First-principles data

Q: What does B2GP-PLYP-D3(BJ)//ωB97X-D3(BJ) give for the gas-phase dissociation GaMe(hfac) → GaMe + hfac (hfac: hexafluoroacetylacetonato) (remark: not checked against measurements)?
A: The bond dissociation energy at 0 K is 3.52 eV.

Q: What does CCSD(T)//PBE0-D3(BJ) give for the gas-phase reaction TaCl4I → TaCl4 + I?
A: The bond dissociation enthalpy at 298 K is 207.4 kJ/mol.

Task: estimate the binary-encounter-Bethe (BEB) theory on Hartree-Fock orbitals with an ωB97M-V threshold result for gaseous ZrCl4(CO) (name: carbonyltetrachlorozirconium) (remark: not checked against measurements; Hartree-Fock's electronic state may differ from DFT's).
Answer: electron-impact ionization rate coefficient (Maxwellian electrons, kT = 2 eV) 2.1e-16 m³/s, electron-impact ionization rate coefficient (Maxwellian electrons, kT = 3 eV) 2.4e-15 m³/s, electron-impact ionization rate coefficient (Maxwellian electrons, kT = 5 eV) 1.9e-14 m³/s and electron-impact ionization rate coefficient (Maxwellian electrons, kT = 10 eV) 1.1e-13 m³/s

Task: estimate the RPBE//r2SCAN+rVV10 result for the reaction O-Ti(OiPr)3* + O3 → O-Ti(OiPr)2(OCMe2-OOOH)* (oxidant's insertion; following O-H* + Ti(OiPr)4 → O-Ti(OiPr)3* + iPrOH; the grafted Ti is bonded to one O and one OH of the surface) on OH-terminated anatase TiO₂(001) with 4.7 terminal OH groups per nm² (1.28 nm² surface cell) (remark: not checked against measurements; one determinant describes ozone poorly).
Answer: activation barrier (from the adsorbed state) -0.19 eV, transition-state energy (relative to the separated reactants) 0.19 eV, reverse barrier 1.86 eV and overall barrier (largest rise from any state to a later one) 0.38 eV

Task: estimate the r2SCAN ΔSCF result for Ti at the Hf position (Ti_Hf) in ordered Hf₀.₅Zr₀.₅O₂ (No. 7) (polar orthorhombic phase, Hf and Zr in alternate (001) planes, charge 0, atom: O with 1 Ti at 1.87 Å, 1 Hf at 2.21 Å and 1 Zr at 2.26 Å, 1.9 Å from the defect) (remark: such values missed their lab check).
Answer: core-level O 1s binding-energy shift (relative to the same site in the perfect crystal) 0.04 eV, core-level O 1s binding-energy shift (relative to the mean over O's sites in the perfect crystal) -0.18 eV, initial-state part of the O 1s shift (relative to the same site in the perfect crystal) 0.38 eV and final-state (screening) part of the O 1s shift (relative to the same site in the perfect crystal) -0.34 eV

Q: What does optB88-vdW//rev-vdW-DF2 give for the reaction Ru(Me-amd)2(CO)2* → Ru(Me-amd)(CO)2* + Me-amd* on Ru(10-15) (Me-amd: N,N'-dimethylacetamidinate) (remark: this method puts whole depositions too far uphill)?
A: The reaction energy (each species adsorbed separately) is -1.56 eV.

Q: What does r2SCAN+rVV10 give for a t-HfO₂ (110) slab in vacuum (P42/nmc, 6 cation layers) (3.6 x 3.6 x 5.2 Å reference cell for hkl, uncovered surfaces, symmetry kept fixed) (remark: not checked against measurements; keeps its phase only while its symmetry is held; the k-mesh can miss a band edge)?
A: The electron affinity (from the bulk band edge, mean of both faces) is 3.13 eV.

Task: estimate the r2SCAN-D4//ωB97X-D3(BJ) result for dissociative ionization of gaseous YF by electron impact to form Y⁺ + F + 2 e⁻ (remark: not checked against measurements; a ground state's spin is unsure).
Answer: thermochemical threshold energy at 0 K 12.79 eV

Task: estimate the rev-vdW-DF2 result for Al(N(CH3)2)2(acac) adsorbed on Al-terminated RuAl(100) (acac: acetylacetonate).
Answer: shortest bond from adsorbate Al to surface Al 3.00 Å, shortest bond from adsorbate C to surface Al 2.17 Å, shortest bond from adsorbate O to surface Al 1.91 Å, shortest bond from adsorbate N to surface Al 2.08 Å, longest C-C bond length within the adsorbate 1.52 Å and longest Al-O bond length within the adsorbate 1.87 Å

Q: What does r2SCAN+rVV10 give for Sn(NMe2)4 adsorbed on 4H-SiC(0001), with one H on each top Si atom (not dissociated, surface concentration 1.02E14 cm-2)?
A: The net Bader charge on the adsorbate is -0.01 e and the vacuum level shift on adsorption is -0.10 eV.

Q: What does RPBE//rev-vdW-DF2 give for Ta₃I₇ (No. 64) (remark: not checked against measurements)?
A: The harmonic free energy of formation at 200 °C (from solid Ta and I2 gas at 1 bar) is -0.153 eV/atom, the harmonic free energy of formation at 300 °C (from solid Ta and I2 gas at 1 bar) is -0.094 eV/atom and the harmonic free energy of formation at 400 °C (from solid Ta and I2 gas at 1 bar) is -0.037 eV/atom.

Task: estimate the B2GP-PLYP-D3(BJ)//ωB97X-D3(BJ) result for the gas-phase dissociative electron attachment e⁻ + ReOBr → ReBr⁻ + O (remark: not checked against measurements; includes a large, rough spin-orbit shift).
Answer: thermochemical threshold energy at 0 K 5.12 eV

Q: What does DFT-r2SCAN give for an In atom (bonded to 4 O at 2.01 to 2.12 Å) in InGaZnO₄ quenched into the amorphous state at 3 K ps⁻¹ (pristine, quenched model 2) (remark: such values missed their lab check, which had only other elements; a learned potential made the glass)?
A: The quadrupole coupling C_Q of ¹¹⁵In is -297 MHz and the field-gradient asymmetry η is 0.86.

Task: estimate the ωB97M-V//ωB97X-D3(BJ) result for the gas-phase dissociative ionization e⁻ + SiClBrI → SiBrI⁺ + Cl + 2 e⁻ (remark: not checked against measurements).
Answer: thermochemical threshold energy at 0 K 11.81 eV

Task: estimate the r2SCAN + T-matrix result for Sn on C's site in C (Fd-3m) (neutral) (remark: not checked against measurements).
Answer: resonant phonon-scattering frequency 6.4 THz

Q: What does r2SCAN+rVV10 give for one NH3 molecule in borophosphosilicate glass with three B and two P to 14 Si (modelled as Si28B6P4O75) (at one cell's lowest site, centred 2.27 Å from the nearest atom of the undisturbed glass, closest contact N to B 1.67 Å) (remark: not checked against measurements; the glass is a bond-switching model)?
A: The solution energy (from the free gas, negative if bound) is -0.97 eV and the zero-point correction to the solution energy is 0.17 eV.

Q: What does CCSD(T)//ωB97X-D3(BJ) give for the loss of SiH₃O from (SiH₃)₂O to give SiH₃ in the gas phase (remark: not checked against measurements)?
A: The bond dissociation energy at 0 K is 5.54 eV.

Task: estimate the optB88-vdW//r2SCAN+rVV10 result for the reaction HfCp2Cl2 → C10H9Cl2Hf* + H* (by C-H scission; HfCp2Cl2 = dichlorobis(cyclopentadienyl)hafnium) at a full inhibitor layer of acetylacetone (enol) (bound by Hacac → C5H7O2* + ½ H2; 2.7 per nm²) on clean (110) facet of W (1.48 nm² supercell) (remark: not checked against measurements).
Answer: transition-state energy (relative to the separated reactants) 2.37 eV, activation barrier (from the adsorbed state) 3.02 eV, shift of the transition-state energy by the inhibitor (inhibited less uninhibited surface, each at its best site) 3.91 eV and reaction energy (from the separated reactants to the adsorbed products) 1.63 eV

Task: estimate the rev-vdW-DF2 result for the reaction Al(N(CH3)2)2(EtCp)* → Al(N(CH3)2)(EtCp)* + N(CH3)2* on Al/Ni-terminated NiAl(110) (remark: this method missed its lab check).
Answer: activation barrier from the adsorbed reactant 0.63 eV and energy of the transition state relative to the gas-phase reactant -1.94 eV

Task: estimate the HSE06 on r2SCAN geometries result for an ordered alloy formed by replacing 1 out of every 8 In atoms with Ga in InP (No. 216) (cell formula In₇GaP₈, SG F4̄3m, charge 0, shear plane (111), shear direction [112̄], other σ_ij = 0) (remark: on a coarse k-mesh that may miss the band edges).
Answer: band gap (from the highest filled to the lowest empty level, so zero if the guest adds carriers, at r2SCAN's highest stress) 0.10 eV

Q: What does harmonic transition-state theory on RPBE//rev-vdW-DF2 give for the reaction Ti(N(CH3)2)3(NH3)(Cp)* → Ti(N(CH3)2)3(Cp)* + NH3* on N/Ti-terminated TiN(100) (remark: only an estimate, as no saddle converged)?
A: The log10 of the forward rate constant in s⁻¹ (200 °C) is 9.6, the log10 of the forward rate constant in s⁻¹ (300 °C) is 10.1, the log10 of the forward rate constant in s⁻¹ (400 °C) is 10.5 and the log10 of the backward rate constant in s⁻¹ (300 °C, per site at unit coverages) is -6.7.

Q: What does r2SCAN + spin-orbit coupling + Boltzmann transport give for epsilon-InAu₃ (cell chosen so that a < b) (remark: the same calculation in r2SCAN missed its lab check)?
A: The phonon-limited resistivity at 373 K (along a) is 14.6 μΩ cm, the phonon-limited resistivity at 373 K (along b) is 20.1 μΩ cm, the phonon-limited resistivity at 373 K (along c) is 20.1 μΩ cm and the phonon-limited resistivity at 373 K (averaged over directions) is 17.9 μΩ cm.

Q: What does optB88-vdW//r2SCAN+rVV10 give for the reaction O-H* + Al(iBu)3 → O-Al(iBu)2* + isobutane (Al(iBu)3 = triisobutylaluminium) on methylated amorphous SiO2 (a model of SiOCH), with 2.8 Si-CH3 and 1.4 OH per nm² (1.45 nm² cell) (remark: r2SCAN+rVV10 missed its lab check on barriers; crowded by its periodic images; one patch of a glass that a learned potential made; the slab may have a lower form)?
A: The activation barrier (from the adsorbed state) is 0.32 eV.

Q: What does ωB97X-D3(BJ) give for gaseous NiBr2⁺ (doublet, rearranged, cation of: nickel dibromide) (remark: a ground state's spin is unsure)?
A: The harmonic wavenumber (mode 1 of 3 in ascending order) is 111 cm-1, the harmonic wavenumber (mode 2 of 3 in ascending order) is 258 cm-1 and the harmonic wavenumber (mode 3 of 3 in ascending order) is 319 cm-1.